PBEsol run on CdZn3S4(010) [Cm], 5.8 Å film finished: surface energy per unit area = 0.5 J/m^2
PET-MAD-S 1.6 (machine-learned potential) run on Zr2TiGe2(101) [P4/mbm], 11.6 Å film finished: surface energy per unit area = 2.3 J/m^2
GAM run on Sc4PdZnGa2(11-20) [R-3m], 11.7 Å film (remark: doubtful: it includes the strain energy of another functional's geometry) finished: surface energy per unit area = 1.5 J/m^2
HSE06 run on BaMgAgGa [R3m], (11-20) surface, 4.7 Å film (remark: doubtful: it includes the strain energy of another functional's geometry) finished: surface energy per unit area = 0.6 J/m^2
HSE06 run on SnSe3(100) [P2_1/m], 11.1 Å film (remark: doubtful: it includes the strain energy of another functional's geometry) finished: surface energy per unit area = 0.1 J/m^2
EAM (force field) run on CuAl11(100) [C2/m], 14.5 Å film finished: surface energy per unit area = 1.0 J/m^2
PBEsol run on K2Li2SnTe4 [Fmm2], (110) surface, 13.0 Å film finished: surface energy per unit area = 0.2 J/m^2
HISS run on Sc3Ga2N5(010) [Immm], 8.9 Å film (remark: doubtful: it includes the strain energy of another functional's geometry) finished: surface energy per unit area = 1.1 J/m^2
HSE06 run on RuNi2Al3 [P4/mmm], (101) surface, 8.4 Å film (remark: doubtful: it includes the strain energy of another functional's geometry) finished: surface energy per unit area = 2.6 J/m^2
HSE06 run on Pd2AsTe(11-20) [P-6m2], 9.9 Å film (remark: doubtful: it includes the strain energy of another functional's geometry) finished: surface energy per unit area = 0.5 J/m^2
HSE06 run on Ta2Ru [I4/mmm], (001) surface, 9.7 Å film (remark: doubtful: it includes the strain energy of another functional's geometry) finished: surface energy per unit area = 4.1 J/m^2
HSE06 run on BaZrIr(100) [P4/nmm], 9.3 Å film (remark: doubtful: it includes the strain energy of another functional's geometry) finished: surface energy per unit area = 1.0 J/m^2
LDA run on Cs2NaTiF6(110) [Fm-3m], 9.3 Å film (remark: doubtful: it includes the strain energy of another functional's geometry) finished: surface energy per unit area = 0.5 J/m^2
PBEsol run on LaRuGe3(100) [I4mm], 4.4 Å film finished: surface energy per unit area = 1.3 J/m^2
HISS+SOC run on PtB(100) [I4/mmm], 3.8 Å film (remark: doubtful: it includes the strain energy of another functional's geometry) finished: surface energy per unit area = 2.2 J/m^2
mBEEF run on LiNi2Si(110) [Fm-3m], 9.7 Å film (remark: doubtful: it includes the strain energy of another functional's geometry) finished: surface energy per unit area = 1.5 J/m^2
PBEsol run on marcasite-type NiSe2(001) [Pnnm], 9.1 Å film finished: surface energy per unit area = 0.6 J/m^2
HSE06 run on Sc6PAs5(010) [C2/m], 11.4 Å film (remark: doubtful: it includes the strain energy of another functional's geometry) finished: surface energy per unit area = 1.4 J/m^2
r2SCAN+SOC run on IrAsTe(010) [P2_1/c], 12.3 Å film (remark: doubtful: it includes the strain energy of another functional's geometry) finished: surface energy per unit area = 1.3 J/m^2
MACE-MPA-0 (machine-learned potential) run on Sc5Ru4In(110) [P4/mmm], 9.1 Å film finished: surface energy per unit area = 1.6 J/m^2
r²SCAN run on CsAgSe4(001) [P2_12_12_1], 13.9 Å film finished: surface energy per unit area = 0.1 J/m^2
PBEsol run on RuNbO4(100) [P-42_1m], 7.2 Å film finished: surface energy per unit area = 1.6 J/m^2
MS1 run on CaPtAl [P-62m], (10-10) surface, 17.8 Å film (remark: doubtful: it includes the strain energy of another functional's geometry) finished: surface energy per unit area = 1.1 J/m^2
PBEsol run on Ti3Co2Ga3(10-10) [P-62m], 22.8 Å film finished: surface energy per unit area = 2.5 J/m^2
HSE06 run on Sr2Cu3Al6(10-10) [P-62m], 20.1 Å film (remark: doubtful: it includes the strain energy of another functional's geometry) finished: surface energy per unit area = 0.8 J/m^2
AM05 run on MgY2Au(110) [P4/mmm], 7.8 Å film (remark: doubtful: it includes the strain energy of another functional's geometry) finished: surface energy per unit area = 1.2 J/m^2
r²SCAN run on V4Pt5Au(110) [P4/mmm], 5.7 Å film finished: surface energy per unit area = 2.5 J/m^2
PBEsol run on VWGe4(110) [P4/mmm], 6.9 Å film finished: surface energy per unit area = 1.9 J/m^2
PET-MAD-S 1.6 (machine-learned potential) run on WPt5(10-10) [R32], 4.2 Å film finished: surface energy per unit area = 2.2 J/m^2
vdW-DF-cx run on LaSF(11-20) [P-6m2], 8.2 Å film (remark: doubtful: it includes the strain energy of another functional's geometry) finished: surface energy per unit area = 1.0 J/m^2
PBEsol run on BaPd2P4(100) [I4/mmm], 3.4 Å film finished: surface energy per unit area = 0.9 J/m^2
r²SCAN run on Ti4InGa(100) [C2/m], 13.5 Å film finished: surface energy per unit area = 2.3 J/m^2